Task: estimate the r²SCAN+rVV10 result for tetragonal (P42/nmc) ZrO2 with Ti on 6.25% of the cation sites (clamped to the polar phase's (111) plane at +3% biaxial strain, in its own lowest orientation, one quasi-random Zr30Ti2O64 cell) (remark: not checked against measurements; the tetragonal cell is distorted, and is tetragonal only on average).
Answer: ⟨ε_∞⟩ 5.08

Task: estimate the HSE06-D3(BJ)//r²SCAN+rVV10 result for the etch step (*O)3Si(CH3) + HF(g) + HF(g) → (*O)3SiF + CH4(g) + HF(g) (HF replacing CH3, with a second HF as the proton's relay) on a-SiO₂ (4.1 Si-CH₃/nm²) (at the Si that starts bonded to O at 1.61, O at 1.64, O at 1.66 and C at 1.84 Å, whose 1.84 Å bond breaks, 1.45 nm² cell) (remark: r2SCAN+rVV10 missed its lab check on barriers; a higher saddle may lie on the way; may include the release of crowding strain; one patch of a glass that a learned potential made; one site of one small amorphous model).
Answer: reaction barrier measured from the adsorbed initial state 2.55 eV, energy of the transition state with respect to the infinitely separated reactants 1.66 eV and activation energy of the reverse reaction starting from the adsorbed products 3.73 eV

Task: estimate the PBEsol result for B-doped layered hexagonal AlN (8.33% of cation sites, layers held flat) (clamped to the wurtzite phase's (0001) plane at +1% biaxial strain, one quasi-random Al44B4N48 cell) (remark: not checked against measurements).
Answer: a-axis length 3.100 angstrom and c lattice parameter 4.494 angstrom

Q: What does binary-encounter-Bethe (BEB) theory on Hartree-Fock orbitals with an ωB97M-V threshold give for gaseous Rh(NH2)3 (name: triamidorhodium) (remark: not checked against measurements; Hartree-Fock's electronic state may differ from DFT's)?
A: The 50 eV total electron ionisation (EI) cross-section is 13.2 Å², the 70 eV total electron ionisation (EI) cross-section is 14.0 Å², the 100 eV total electron ionisation (EI) cross-section is 13.7 Å², the 200 eV total electron ionisation (EI) cross-section is 11.2 Å², the 500 eV total electron ionisation (EI) cross-section is 6.76 Å² and the 1000 eV total electron ionisation (EI) cross-section is 4.14 Å².

Q: What does optB88-vdW//rev-vdW-DF2 give for the reaction AlH2(Cp)* → AlH(Cp)* + H* on Al/Ir-terminated IrAl(110) (remark: this method puts whole depositions too far uphill; a bond is so stretched that an adsorbate may be little more than its pieces)?
A: The ΔE of reaction with adsorbates at infinite separation is -0.01 eV.

Task: estimate the DD-RSH-CAM result for Al-site Cr (Cr_Al) in alpha-aluminum fluoride (remark: the carriers may be the host's own; a charge may not be stable; this method missed its lab check).
Answer: highest thermodynamically stable charge state 3 e

Q: What does LDA give for wurtzite Al0.67Sc0.33N with Gd on 16.7% of the cation sites (stress-free, one quasi-random Al24Sc16Gd8N48 cell)?
A: The basal-plane static dielectric constant at fixed strain is 11.29 and the static dielectric constant along c at fixed strain is 16.41.

Task: estimate the r²SCAN+rVV10 result for a C atom (bonded to 2 H, O and C; one of 5 alike) of gaseous pentaethoxoniobium (Nb(OEt)5) (isolated molecule).
Answer: internuclear distance of the carbon-hydrogen bond 1.10 angstrom, internuclear distance of the carbon-oxygen bond 1.40 angstrom and interatomic distance between bonded C atoms 1.52 angstrom

Task: estimate the r2SCAN result for a Zn atom (neighbours O at 1.98, 2.00, 2.02 and 2.02 Å; nearest metal Zn at 2.78 Å; 5.06 Å from the defect) at an O vacancy (charge +1; the missing O was bonded to 1 In, 1 Ga and 1 Zn; nearest metals In at 1.8 Å, Zn at 2.0 Å, Ga at 2.8 Å, In at 3.6 Å and Zn at 4.0 Å) in reduced-density amorphous InGaZnO₄ (ρ = 4.75 g cm⁻³) (remark: a learned potential made the glass; this form is never the stable one in HSE06).
Answer: s-projected atomic spin population (PAW sphere) 0.001 electrons, p-projected spin density integrated over the atomic PAW sphere 0.002 electrons and d spin density integrated over the atom's PAW sphere 0.004 electrons

Q: What does a collision-limit estimate on PBE0-D3(BJ) give for the gas-phase reaction AlCl2(NC4H8) → AlCl2 + NC4H8 (NC4H8: pyrrolidino) (remark: not checked against measurements)?
A: The maximum possible log10 k∞ at 200 °C, k∞ in s⁻¹ is -20.3, the maximum possible log10 k∞ at 300 °C, k∞ in s⁻¹ is -13.3 and the maximum possible log10 k∞ at 400 °C, k∞ in s⁻¹ is -8.4.

Task: estimate the LDA on r²SCAN+rVV10 geometries result for a free-standing (110) film of 6 cation layers cut from tetragonal (P42/nmc) ZrO2 (indexed on a 3.6 × 3.6 × 5.2 Å cell, with 1 × (O replaced by 2 Cl) on each face per 26 Å² cell) (remark: not checked against measurements; it may have no barrier to the lower form; only metastable).
Answer: E_surf (mean of both faces, relative to the crystal and free HCl and H2O at 0 K) 0.98 J m⁻², energy with respect to the bulk monoclinic (P21/c) phase and isolated HCl and H₂O molecules at 0 K 325.6 meV per cation, E(products) − E(reactants) per O replaced by 2 Cl when the clean slab reacts with HCl and liberates H₂O -1.928 eV and abs(E_vac(top face) − E_vac(bottom face)) 0.03 eV

Q: What does PBEsol give for a vacant Co site (Va_Co) in ε-cobalt monosilicide (remark: not checked against measurements)?
A: The relaxation volume ΔV_rel is -2.8 Å³, the slope of the defect formation energy versus biaxial strain in the (001) plane (tensile positive) is 51 meV/% and the slope of defect formation energy vs. axial tensile strain, uniaxial stress in the [100] direction is 18 meV/%.

Q: What does rev-vdW-DF2//r²SCAN+rVV10 give for the reaction SiH3(g) + H* → SiH4(g) (abstraction by a radical) at a surface Si atom on 4H-SiC (0001) surface with all dangling bonds capped by H (0.98 nm² cell) (remark: r2SCAN+rVV10 missed its lab check on barriers; a barrierless path may exist)?
A: The activation energy with respect to the adsorbed reactant is 0.10 eV, the E_TS − E(separated reactants) is -0.06 eV, the reverse reaction barrier relative to the adsorbed product state is 0.18 eV and the effective energy barrier including the desorption step (largest climb from any state to any later state) is 0.13 eV.

Task: estimate the r²SCAN+rVV10 result for an F atom (bonded to 5 Mg of the surface) of reacted CF2 (split into CO (with O from the slab, on Mg) and 2 × F (on Mg)) on pristine MgO(100) (coverage 0.71 per nm²) (remark: other products may be lower).
Answer: shortest F–Mg_surf bond distance 2.06 angstrom, length of the longest bond from fluorine to surface magnesium 2.37 angstrom and height relative to the topmost heavy atom of the surface before adsorption -0.1 angstrom

Q: What does rev-vdW-DF2 give for Al(C2H5)Cl adsorbed on Al/Co-terminated CoAl(110) (remark: this method missed its lab check)?
A: The formation energy referenced to solid Al and gas-phase CH₄, HCl and H₂ is -1.49 eV.

Task: estimate the HSE06 ΔSCF on r²SCAN geometries result for O-site Cl (Cl_O) in cubic indium oxide (charge +1, atom: O with 4 In at 2.08 to 2.24 Å, 4.3 Å from the defect) (remark: such values missed their lab check).
Answer: O 1s binding energy shift with respect to the pristine bulk 0.65 eV

Q: What does PBEsol give for polar orthorhombic (Pca21) Hf0.5Zr0.5O2 with Be on 3.12% of the cation sites and compensating vacancies on 1.56% of the O sites (stress-free, one quasi-random Zr16Hf15BeO63 cell) (remark: not checked against measurements)?
A: The a-axis length is 5.237 angstrom, the b-axis lattice constant is 5.033 angstrom and the c lattice parameter is 5.073 angstrom.

Task: estimate the PBE0-D3(BJ) result for the gas-phase reaction TaF(OH)4 → Ta(OH)4 + F.
Answer: bond dissociation enthalpy at 298 K 585.0 kJ mol⁻¹ and entropy change of the reaction at 298 K and 1 bar 157 J/(mol K)

Task: estimate the r2SCAN result for As-site Cl (Cl_As) in CuAu-ordered GaAlAs₂ [P4̄m2] (an ordered alloy).
Answer: Cl–Al nearest-neighbour bond length for charge +2 2.44 angstrom, distance of the Cl atom from the lattice site, charge +2 0.24 angstrom, Cl–Al nearest-neighbour bond length for charge 0 2.31 angstrom, distance of the Cl atom from the lattice site, charge 0 1.05 angstrom, Cl–Al nearest-neighbour bond length for charge -1 2.30 angstrom and distance of the Cl atom from the lattice site, charge -1 1.12 angstrom

Task: estimate the LDA result for perovskite-structured CaTiO₃ ((111) film clamped to the lattice of SrRuO3, space group Pc, pseudocubic axes a ≤ b ≤ c, single domain at 0 K and fixed strain) (remark: the same calculation in r2SCAN+rVV10 missed its lab check; seems to include a switch that may be irreversible; the cell is polar, so this may be a frozen ferroelectric's response; r2SCAN+rVV10 overestimates undoped CaTiO3's permittivity).
Answer: out-of-plane ε_r between E = −1 and +1 MV/cm 235, polarisation response to a 1 MV/cm field normal to the film, in the less polarisable sense 19.23 μC cm⁻² and energy stored per unit volume at a through-thickness field of 1 MV/cm of the stiffer polarity 9.48 J/cm³

Q: What does r²SCAN-D4//ωB97X-D3(BJ) give for the gas-phase dissociative ionization e⁻ + Si(vinyl)F3 → Si(vinyl)F2 + F⁺ + 2 e⁻ (remark: not checked against measurements)?
A: The thermochemical reaction threshold ΔE(0 K) is 24.36 eV.

Task: estimate the r²SCAN+rVV10 result for SiMe2(NMe2)2 adsorbed on bare θ-TaN(0001), ending in Ta (coverage 1.12 per nm², intact) (remark: the surface is metastable, as it has a lower form; at best metastable, as a reacted form is lower in r2SCAN+rVV10).
Answer: shortest bond from adsorbate Si to surface Ta 2.81 angstrom, shortest bond from adsorbate C to surface Ta 2.67 angstrom, shortest bond from adsorbate N to surface Ta 2.24 angstrom, shortest bond from adsorbate H to surface Ta 2.12 angstrom, largest Si-N bond length change upon adsorption 0.280 angstrom and largest Si-C bond length change upon adsorption 0.052 angstrom

Task: estimate the r²SCAN+rVV10 result for tetragonal (P42/nmc) Hf0.5Zr0.5O2 with Y on 12.5% of the cation sites and compensating vacancies on 3.12% of the O sites (clamped to the polar phase's (111) plane at 0% biaxial strain, in its own lowest orientation, one quasi-random Hf14Zr14Y4O62 cell) (remark: the tetragonal cell is distorted, and is tetragonal only on average).
Answer: ECN(Y) 7.6, mean bond length around Y 2.323 angstrom, ECN(Hf) 6.6, mean bond length around Hf 2.130 angstrom, ECN(Zr) 6.9 and mean bond length around Zr 2.162 angstrom

Q: What does PBE0-D3(BJ) give for the gas-phase reaction InMe2(nPr) → InHMe2 + propene (remark: not checked against measurements)?
A: The ΔH‡_298K for a single step is 137.4 kJ mol⁻¹ and the one-step entropy change on activation at 298 K and 1 bar is -20 J/(mol K).